DFT results

| compound | symmetry | case | theory | remark | theoretical bandgap [eV] |
|---|---|---|---|---|---|
| As<sub>4</sub>Cd<sub>2</sub>GeSn(100) slab | I-4, #82 | thickness t = 15.1 Å | r2SCAN+rVV10 | - | 0.82 |
| Y5GeTe4 | I4/m | - | HSE06 | - | 0.00 |
| Br<sub>6</sub>Ca<sub>2</sub>Hg | C2/m, #12 | two-dimensional crystal, layer count 3 | HSE06+D3(BJ) | - | 3.18 |
| AlCuLaSi<sub>2</sub>(100) slab | I-4m2, #119 | thickness t = 6.1 Å | PBEsol | - | 0.00 |
| Zr2Ge | - | (100) film, about 8 Å thick, with Si for the outermost Ge | HSE06 | - | 0.00 |
| CuGaLaNi(11-20) slab | R3m, #160 | thickness t = 10.5 Å | HSE12s | - | 0.00 |
| YbFeGe | C2/m | (010) surface, 4.1 Å film | HSE06 | - | 0.00 |
| Ge<sub>3</sub>Mg<sub>4</sub>N<sub>8</sub>Sn | P1, #1 | - | HSE06 | - | 3.62 |
| Ba<sub>2</sub>BiLi<sub>2</sub>Sb | P-6m2, #187 | - | HSE06 | - | 1.18 |
| Au<sub>5</sub>Ga<sub>2</sub>Ge<sub>2</sub>(100) slab | C2/m, #12 | thickness t = 10.7 Å | HSE06 | - | 0.00 |
| CHf<sub>2</sub>Ru<sub>6</sub>(111) slab | Fm-3m, #225 | thickness t = 9.1 Å | PBEsol | - | 0.00 |
| AlAsGaSb(11-20) slab | R3m, #160 | thickness t = 8.4 Å | HSE06 | - | 1.44 |
| Ga<sub>5</sub>Rh<sub>2</sub>(001) slab | C2/c, #15 | thickness t = 10.7 Å | PBEsol | - | 0.00 |
| FMnRaSb(101) slab | P4/nmm, #129 | thickness t = 8.2 Å | HSE03 | not the ground state | 0.00 |
| L12 CrPt3 | Pm-3m | (311) surface, 7.0 Å film | HISS | - | 0.00 |
| Ba2Pt2Ga2SnPbGe2 | C2 | - | HSE06 | - | 0.00 |